Calculated properties

Within r2SCAN meta-GGA, a Zn atom (bonded to 4 O; 3.24 Å from the defect) at interstitial H (charge -1; as H on metal; nearest metals Zn at 1.7 Å, Zn at 1.7 Å, Zn at 2.6 Å, In at 3.0 Å and Zn at 3.1 Å) in a-InZnO (In:Zn = 1:3) (remark: such values missed their lab check; a learned potential made the glass; usually not the lowest form at this charge; includes a lasting rearrangement of the glass) is found to have a C_Q (e²qQ/h) of ⁶⁷Zn of 20.3 MHz and a quadrupolar asymmetry parameter η_Q of 0.56.
A Zn atom (bonded to 5 O; to 4 O without the defect; 3.95 Å from the defect) at an O vacancy holding one H (charge -1; as H on metal; the missing O was bonded to 1 In, 1 Ga and 1 Zn; nearest metals Ga at 2.1 Å, Zn at 2.3 Å, Zn at 3.1 Å, In at 3.4 Å and Zn at 3.5 Å) in amorphous InGaZnO_x (In/Ga/Zn molar ratio 1/3/6) was studied in r2SCAN meta-GGA (remark: such values missed their lab check; a learned potential made the glass; it may ionize in a larger cell; metals trap two of the electrons, and in HSE06 such forms are almost never as stable as charge +1), where its C_Q (e²qQ/h) of ⁶⁷Zn equals -19.8 MHz and its quadrupolar asymmetry parameter η_Q equals 0.13.
Within r2SCAN with semicore states, a Zn atom (bonded to 4 O at 1.91 to 2.09 Å) in a-InGaZnO₄ (cooling rate 270 K/ps) (defect-free, quenched sample 5) (remark: such values missed their lab check; a learned potential made the glass) is found to have a C_Q (e²qQ/h) of ⁶⁷Zn of 25.9 MHz.
A Zn atom (neighbours O at 1.95, 1.99, 2.00, 2.07 and 2.46 Å; nearest metal Ga at 2.94 Å; 2.47 Å from the defect) at interstitial H (charge +1; as a hydroxyl; nearest metals Zn at 2.5 Å, Ga at 2.5 Å, In at 2.6 Å, In at 2.8 Å and In at 2.9 Å) in amorphous In-Ga-Zn oxide (In:Ga:Zn = 3:1:2) was studied in r2SCAN meta-GGA (remark: such values missed their lab check; a learned potential made the glass), where its C_Q (e²qQ/h) of ⁶⁷Zn equals 27.4 MHz and its quadrupolar asymmetry parameter η_Q equals 0.45.
Within HSE06 on r2SCAN geometries, a Zn atom (bonded to 4 O; 2.64 Å from the defect) at interstitial H (charge +1; as a hydroxyl; nearest metals Zn at 2.4 Å, Zn at 2.5 Å, Zn at 2.6 Å, In at 2.8 Å and In at 3.6 Å) in amorphous In-Ga-Zn oxide (In:Ga:Zn = 4:2:3) (remark: such values missed their lab check; a learned potential made the glass; includes a lasting rearrangement of the glass) is found to have a C_Q (e²qQ/h) of ⁶⁷Zn of 18.4 MHz.
Within r2SCAN with semicore states, a Zn atom (bonded to 5 O at 2.00 to 2.19 Å) in a-InZnO (In:Zn = 1:5) (defect-free, quenched sample 2) (remark: such values missed their lab check; a learned potential made the glass) is found to have a C_Q (e²qQ/h) of ⁶⁷Zn of -9.7 MHz.
A Zn atom (bonded to 4 O at 1.88 to 2.08 Å) in a-InZnO (In:Zn = 2:1) (defect-free, quenched sample 2) was studied in r2SCAN with semicore states (remark: such values missed their lab check; a learned potential made the glass), where its C_Q (e²qQ/h) of ⁶⁷Zn equals 32.3 MHz.
A Zn atom (bonded to 3 O; to 4 O without the defect; 2.80 Å from the defect) at interstitial H (charge -1; as a hydroxyl; nearest metals In at 2.5 Å, In at 2.7 Å, Zn at 2.8 Å, Zn at 2.8 Å and In at 2.9 Å) in amorphous InGaZnO_x (In/Ga/Zn molar ratio 2/1/1) was studied in LAK on r2SCAN geometries (remark: such values missed their lab check; a learned potential made the glass; the structure isn't a minimum in HSE06; metals trap two of the electrons, and in HSE06 such forms are almost never as stable as charge +1; includes a lasting rearrangement of the glass), where its C_Q (e²qQ/h) of ⁶⁷Zn equals 15.2 MHz.
A Zn atom (bonded to 5 O; to 4 O without the defect; 3.13 Å from the defect) at interstitial H (charge -1; as H on metal; nearest metals Zn at 1.7 Å, Ga at 1.7 Å, Zn at 3.1 Å, Ga at 3.2 Å and Zn at 3.2 Å) in a-GaZnO (Ga:Zn = 5:1) was studied in HSE06 on r2SCAN geometries (remark: such values missed their lab check; a learned potential made the glass; usually not the lowest form at this charge; includes a lasting rearrangement of the glass), where its C_Q (e²qQ/h) of ⁶⁷Zn equals 24.0 MHz.
A Zn atom (bonded to 4 O at 1.89 to 2.04 Å) in amorphous InGaZnO_x (In/Ga/Zn molar ratio 1/1/4) (defect-free, quenched sample 1) was studied in r2SCAN meta-GGA (remark: such values missed their lab check; a learned potential made the glass), where its C_Q (e²qQ/h) of ⁶⁷Zn equals 37.1 MHz and its quadrupolar asymmetry parameter η_Q equals 0.52.
A Zn atom (bonded to 4 O; 2.68 Å from the defect) at interstitial H (charge +1; as a hydroxyl; nearest metals Zn at 2.3 Å, Zn at 2.4 Å, Zn at 2.5 Å, Zn at 2.7 Å and Zn at 2.7 Å) in amorphous Ga-Zn oxide (Ga:Zn = 1:5) was studied in HSE06 on r2SCAN geometries (remark: such values missed their lab check; a learned potential made the glass; includes a lasting rearrangement of the glass), where its C_Q (e²qQ/h) of ⁶⁷Zn equals 30.5 MHz.
Within LAK on r2SCAN geometries, a Zn atom (bonded to 4 O at 1.92 to 2.01 Å) in a-GaZnO (Ga:Zn = 2:1) (defect-free, quenched sample 2) (remark: such values missed their lab check; a learned potential made the glass) is found to have a C_Q (e²qQ/h) of ⁶⁷Zn of 10.3 MHz.